Task: estimate the r²SCAN result for orthorhombic barium bismuth niobate (space group No. 36).
Answer: Nb–O nearest-neighbor distance 1.87 angstrom, Bi–O nearest-neighbor distance 2.15 angstrom and Ba–O nearest-neighbor distance 2.76 angstrom

Task: estimate the r²SCAN result for orthorhombic Ca6AuIn5 (space group No. 65).
Answer: Ca–Au nearest-neighbor distance 3.18 angstrom and Ca–In nearest-neighbor distance 3.22 angstrom

Task: estimate the r²SCAN result for monoclinic Na3Ca(CO3)(PO4) (space group No. 11).
Answer: C–O nearest-neighbor distance 1.29 angstrom, P–O nearest-neighbor distance 1.54 angstrom, Ca–O nearest-neighbor distance 2.26 angstrom and Na–O nearest-neighbor distance 2.33 angstrom

Task: estimate the r²SCAN result for cubic Sr3Pd20Ge6 (space group No. 225).
Answer: Pd–Ge nearest-neighbor distance 2.48 angstrom and Sr–Pd nearest-neighbor distance 2.95 angstrom

Q: What does r²SCAN+U give for orthorhombic Na2HgNiF7 (space group No. 74)?
A: The Ni–F nearest-neighbor distance is 1.81 angstrom, the Hg–F nearest-neighbor distance is 2.05 angstrom and the Na–F nearest-neighbor distance is 2.23 angstrom.

Q: What does r²SCAN give for tetragonal Pt5AlSn (space group No. 123)?
A: The Pt–Al nearest-neighbor distance is 2.73 angstrom, the shortest Pt–Pt bond length is 2.73 angstrom and the Pt–Sn nearest-neighbor distance is 2.73 angstrom.

Task: estimate the r²SCAN+rVV10 result for triclinic C18H16N2 (space group No. 2).
Answer: C–H nearest-neighbor distance 1.08 angstrom, C–N nearest-neighbor distance 1.29 angstrom and shortest C–C bond length 1.38 angstrom

Task: estimate the r²SCAN result for monoclinic In2Nb3Cl9 (space group No. 12).
Answer: Nb–Cl nearest-neighbor distance 2.46 angstrom and In–Cl nearest-neighbor distance 2.87 angstrom